First-principles data

Within vdW-DF2, PdNiSi2 [Pmn2_1, #31] is found to have a N(E) within ~0.2 eV of EF of 0.288 states/eV per atom.
The (110) surface of Ru2GaAl [P4/mmm] (8.4 Å film) was studied in WC, where its N(E) within ~0.2 eV of EF equals 0.977 states/eV per atom.
A film, in (110) orientation, of TaNb3 (approximately 12 Å thick, with Au on the outermost Nb sites) was studied in DFT (PBEsol), where its N(E) within ~0.2 eV of EF equals 1.035 states/eV per atom.
Within DFT (PBE), the (0001) Fe2PtNi9 surface [P-3m1, #164] (6.2 Å thick film) is found to have a N(E) within ~0.2 eV of EF of 1.273 states/eV per atom, a spin polarization ratio near the Fermi energy of -64.64 % and a maximum site-projected spin moment of 3.076 Bohr magnetons.
The (010) surface of SnSi2CGe2 [Imm2] (3.8 Å film) was studied in vdW-DF-cx, where its N(E) within ~0.2 eV of EF equals 0.404 states/eV per atom.
the (100) TaMo2 surface [Fmmm, #69] (7.9 Å thick film) was studied in RPBE, where its N(E) within ~0.2 eV of EF equals 1.095 states/eV per atom.
Within DFT (PBEsol), the (110) WMo2 surface [I4/mmm, #139] (11.1 Å thick film) is found to have a N(E) within ~0.2 eV of EF of 0.756 states/eV per atom.
Within DFT-LDA, the (10-10) surface of HfZr2N3 [P-3m1] (5.5 Å film) is found to have a N(E) within ~0.2 eV of EF of 0.518 states/eV per atom.
Within DFT (PBE), CaCu2ZrSn2 [R3m, #160] is found to have a N(E) within ~0.2 eV of EF of 0.206 states/eV per atom.
Within DFT (PBEsol), a film, in (11-20) orientation, of ZrWC2 (roughly 9 angstroms thick, using the ordered phase's crystallographic axes, outermost tungsten atoms replaced by molybdenum) is found to have a N(E) within ~0.2 eV of EF of 0.585 states/eV per atom.
Within PBE+D3, the (110) B2 LiAg surface (17.6 Å thick film) (remark: doubtful) is found to have a N(E) within ~0.2 eV of EF of 0.327 states/eV per atom.
Within DFT-LDA, L21 Ni2MnSn is found to have a N(E) within ~0.2 eV of EF of 0.704 states/eV per atom, a ⟨vF⟩ of 4.056 10⁵ m/s, a spin polarization ratio near the Fermi energy of -30.60 % and a maximum site-projected spin moment of 3.283 Bohr magnetons.